First-principles data

compound	space group	functional	remark	highest Γ-point phonon frequency [1/cm]
Zn4SeTe3	P3m1	PET-OMAD-S (machine-learned potential)	without LO-TO splitting	218